[RPBE+D3] SeICl in R3̄, no. 148: harmonic mean of the directional hole effective masses = 0.927 mₑ
[DFT-r2SCAN] ordered Hf₀.₂₅Zr₀.₇₅Se₂ in Amm2, no. 38: harmonic mean of the directional hole effective masses = 0.316 mₑ
[DFT-PBEsol] ordered NaTa₀.₅Nb₀.₅O₃ in P4/mmm, no. 123, under biaxial strain of -4.5% in the (001) plane (remark: doubtful): harmonic mean of the directional hole effective masses = 1.583 mₑ
[optB88-vdW] BN in P6₃/mmc, no. 194 (remark: doubtful): harmonic mean of the directional hole effective masses = 1.173 mₑ
[DFT-r2SCAN] cubic perovskite BaTiO₃, under biaxial strain of +2.4% in the (001) plane (remark: doubtful): harmonic mean of the directional hole effective masses = 1.226 mₑ
[r²SCAN+D3(BJ)] PbTiBr₆ in P312, no. 149: harmonic mean of the directional hole effective masses = 1.456 mₑ
[DFT-r2SCAN] rock-salt SrO in Fm3̄m, no. 225: harmonic mean of the directional hole effective masses = 0.898 mₑ
[DFT-PBEsol] Sr₂Pb₂ZrSnTi₂O₁₂ in I4mm, no. 107, under biaxial strain of -1% in the (110) plane (remark: doubtful): harmonic mean of the directional hole effective masses = 1.536 mₑ
[DFT-r2SCAN] Mg4S3Te in Pm, +0.75% uniaxial strain along [010]: harmonic mean of the directional hole effective masses = 0.704 mₑ, total energy per atom referenced to zero strain = 0.239 meV atom⁻¹, longitudinal stress in uniaxial tension (+) or compression (−) = 0.395 GPa
[DFT-PBEsol] ZrTi2GeO8 in P2, +3% uniaxial strain along [010], other dimensions held (remark: doubtful): harmonic mean of the directional hole effective masses = 3.709 mₑ
[revPBE+D3] SiO2 in Ima2, +0.5% biaxial strain in the (001) plane (remark: doubtful: it relaxed to a cell whose proportions differ from the given one's by over 8%): harmonic mean of the directional hole effective masses = 3.211 mₑ, total energy per atom referenced to zero strain = 0.415 meV atom⁻¹, average in-plane normal stress (+ tensile, − compressive) = 0.818 GPa
[RPBE+D3] Hg₂ZnTe₃ in C2, no. 5, under biaxial strain of +1% in the (001) plane (remark: doubtful): harmonic mean of the directional hole effective masses = 0.524 mₑ
[DFT-PBE] Ti2Sn3O10 in Cmmm, +1.5% shear strain between [001] and [010]: harmonic mean of the directional hole effective masses = 1.764 mₑ, total energy per atom referenced to zero strain = 0.717 meV atom⁻¹, shear stress σ_s = 1.316 GPa
[DFT-r2SCAN] ordered GeS₀.₅Se₀.₅ in P4/nmm, no. 129: harmonic mean of the directional hole effective masses = 0.104 mₑ
[DFT-r2SCAN] ZnSnO₃ in R3c, no. 161: harmonic mean of the directional hole effective masses = 2.251 mₑ
[DFT-PBE] monoclinic HfO₂, under biaxial strain of -1% in the (001) plane (remark: doubtful): harmonic mean of the directional hole effective masses = 2.622 mₑ, total energy per atom referenced to zero strain = 3.140 meV atom⁻¹